First-principles data

A freestanding sheet of Sn$_{2}$TiZrS$_{8}$ was studied in RPBE (remark: doubtful: it includes the strain energy of another functional's geometry), where its ΔE$_{mix}$ vs. isostructural 2D TiSnS$_{4}$ and 2D ZrSnS$_{4}$ equals 3.062 meV per atom.